Simulation summary

compound, space group, method, formation energy per atom [eV/atom], measured
Hf4NbIr3, I4/mmm, r²SCAN, -0.8, -
KGdCu2F8, I422, r²SCAN, -2.9, -
Fr3NaMn2Cl8, "P-3m1, #164", r2SCAN+U+rVV10, -2.0, -
CoRu3Al4, "I4/mmm, #139", r²SCAN, -0.7, -
CaLa4Cu6S10, P-1, r²SCAN, -1.6, -
CaAgIn, "Pnma, #62", r²SCAN, -0.5, -
LaYAgAu, "Amm2, #38", r²SCAN, -0.6, -
Sc4NSe3, "Cmmm, #65", r²SCAN, -1.8, -
Co8Cu, "I4/mmm, #139", r²SCAN, 0.1, -
MgCu2Zn, "P4/mmm, #123", r²SCAN, -0.1, -
Ir2TiIn, I4/mmm, r²SCAN, -0.7, -
Na2LaCeF8, I-4m2, r2SCAN+U, -4.0, -
Rb2CoF5, "Pmmm, #47", r2SCAN+U, -2.7, -
wurtzite LaN, P63mc, r²SCAN, -1.5, LaN (Fm-3m): formation enthalpy = -299.4 kJ/mol (298 K)
BaCu6Al12, "R-3m, #166", r²SCAN, -0.2, -
BaCu3Si2, C2/m, r²SCAN, -0.2, -